r2SCAN+rVV10 run on OH-terminated amorphous Al₂O₃ (7.2 OH nm⁻²), reaction O-H* + BCl3 → O-BCl2* + HCl, 1.11 nm² cell (remark: one patch of a glass that a learned potential made; other bonds change too; the slab has a lower form) finished: d(B–O) of the new bond in the product = 1.30 angstrom